Simulation summary

Compound & Symmetry & Theory & ΔE$_f$ [eV/atom] \\
\hline
PtTe$_5$ & Cmmm & optPBE-vdW & -0.12 \\